First-principles data

| Crystal | Symmetry | System | Method | Remark | Result | observed |
|---|---|---|---|---|---|---|
| orthorhombic NaNbO3 | Amm2 | - | r2SCAN | - | lattice constant a 3.911 Å; lattice constant b 5.604 Å; lattice constant c 5.674 Å; density 4.377 g/cm³; mean distance to the nearest neighbour 2.005 Å; mean distance from Nb to its 6 nearest neighbours 1.990 Å | NaNbO3 (orthorhombic, Pbcm): density 4.55 g/cm³ |
| orthorhombic SrSeS | Cmmm | superlattice with 1/1 periodicity | r2SCAN | - | density 3.795 g/cm³; mean distance to the nearest neighbour 2.556 Å; lattice constant a 5.825 Å; lattice constant b 10.24 Å; lattice constant c 5.826 Å; mean distance from S to its nearest neighbour 2.133 Å | - |
| tetragonal La2AlGaO6 | P4/mmm | superlattice with 1/1 periodicity | PBE | doubtful | hole mass (harmonic mean over directions) 0.985 m_e | - |
| monoclinic GaInO3 | Cm | - | HSE06@PBE | - | calculated band gap 2.7 eV | GaInO3 (β-Ga2O3 type, C2/m): band gap 3.3 eV (approximate) |
| AlInB2N4 | P3m1 | 1 + 1 superlattice | MACE-MPA-0 (machine-learned potential) | - | shear modulus (Hill average) 67.36 GPa; Young's modulus (Hill average) 181.3 GPa; elastic constant C11 273.1 GPa; elastic constant C12 191.2 GPa; elastic constant C13 100.6 GPa; elastic constant C33 445.0 GPa | - |
| TiMoS4 | P-6m2 | - | GFN1-xTB (tight binding) | doubtful: it relaxed to a cell whose proportions differ from the given one's by over 8% | shear modulus (Hill average) 18.26 GPa; Young's modulus (Hill average) 49.27 GPa; elastic constant C11 138.6 GPa; elastic constant C12 49.45 GPa; elastic constant C13 15.44 GPa; elastic constant C33 81.67 GPa | - |
| WMoSeSTe2 | P3m1 | 1 + 1 superlattice | rev-vdW-DF2 | - | volume 22 Å³ per atom | - |
| rhombohedral PbCdSeS | R3m | - | PBEsol | - | mean electron effective mass 0.21 electron masses | - |
| InGaSSe | - | two-dimensional structure, untwisted bilayer, Se facing a hollow of the other layer | r²SCAN+D3(BJ) | - | calculated band gap 1.7 eV | - |
| MoSe2 | - | two-dimensional structure, 2L, θ = 180°, Se atop Se | PBE+D3(BJ) | - | electron affinity 3.9 eV | - |
| hexagonal FeTe | P63/mmc | - | r2SCAN | - | net magnetic moment 1.1 μB per atom | - |
| tetragonal ordered SrSe0.5S0.5 | P4/nmm | superlattice with 2/2 periodicity | PET-MAD-S 1.6+D3(BJ) (machine-learned potential) | - | volume 29 Å³ per atom | - |
| PdBrCl | R-3m | 4 + 4 superlattice | rev-vdW-DF2 | doubtful | density of states within about 0.4 eV of the Fermi level 1.435 states/eV per atom | - |
| trigonal ordered Al0.5Ga0.5As | P3m1 | superlattice with 4/4 periodicity | GLLB-SC | - | hole mass (harmonic mean over directions) 0.228 m_e | - |
| Pb4C2SnGe | P3m1 | 1 + 1 superlattice | PBE | - | density 8.313 g/cm³; mean distance to the nearest neighbour 2.465 Å; lattice constant a 3.709 Å; lattice constant c 17.50 Å; mean distance from Ge to its 4 nearest neighbours 2.943 Å; mean distance from Sn to its 4 nearest neighbours 3.556 Å | - |
| Al2GeI2 | - | sheet, two layers, turned 180°, I over I | LDA (VWN) | - | density of states within about 0.2 eV of the Fermi level 0.219 states/eV per atom | - |